Simulation summary

## C_Si near the 4H-SiC(11-20)/SiO2 interface, within a-SiO2, 4.8 Å beyond interface 2, first shell of 4 O
DFT-r2SCAN results
remark: one site in one model; shallow levels aren't counted
stable charge state q for all Fermi levels in the 4H-SiC gap: 0.00 e